First-principles data

CdI2-type TiCl2 (P-3m1) by optB86b-vdW => spin moment at the Ti site 0.77 μB
rhombohedral F₃Ti by BEEF-vdW => spin moment at the Ti site 0.74 μB
B19 PdTi (Pmma) by revTPSS => spin moment at the Ti site 0.00 μB
LiO₄Ti₂ spinel by vdW-DF2 => spin moment at the Ti site 0.00 μB
corundum-type O₃Ti₂ by LDA => spin moment at the Ti site 0.00 μB
B19 PtTi by vdW-DF2 => spin moment at the Ti site 0.00 μB
CsCl-type FeTi by GGA-PBEsol => spin moment at the Ti site 0.00 μB, spin moment at the Fe site 0.00 μB
C14 Laves phase Cr₂Ti by vdW-DF2 => spin moment at the Ti site 0.00 μB, spin moment at the Cr site 0.00 μB
BrOTi (Pmmn) by GGA-PBEsol => spin moment at the Ti site 0.00 μB
Br₂Ti (P-3m1) by BLYP (remark: it relaxed far from the starting structure) => spin moment at the Ti site 1.49 μB
A15 AuTi₃ by vdW-DF-cx => spin moment at the Ti site 0.00 μB
RhTi (P4/mmm) by vdW-DF3-opt2 => spin moment at the Ti site 0.00 μB
Na₂OSb₂Ti₂ (I4/mmm) by r²SCAN+D4 => spin moment at the Ti site 0.52 μB
A15 IrTi₃ by r²SCANh => spin moment at the Ti site 0.33 μB
TiNiSb (F-43m) by PBE+U => spin moment at the Ti site 0.00 μB
CoSnTi (F-43m) by PBE0 => spin moment at the Ti site 0.63 μB, spin moment at the Co site 1.80 μB